r²SCANh predicts that Hf4Lu2O11 (Cm) (without spin polarization) has a volume of 11.8 A^3/atom.